Calculated properties

an interstitial Sb atom in hydrogenated amorphous silicon containing 10 at.% hydrogen (q = +1, average of the lowest-energy sites of the cells) was studied in DFT (r2SCAN) (remark: this method missed its lab check; a learned potential made the glass), where its nearest-neighbor distance of Sb equals 2.54 angstrom.